tetragonal BaTiO3 (P4mm) was studied in DFT (PBEsol), where its lattice constant of the cubic crystal in PBEsol equals 3.97 Å, its lowest polar frequency in PBEsol equals -186 cm⁻¹, negative if imaginary, its depth of the deepest polar well in PBEsol equals 20 meV per formula unit, its polarisation at the well's bottom in PBEsol equals 39.7 μC/cm² and its polar mode's effective charge in PBEsol equals 10.15 e.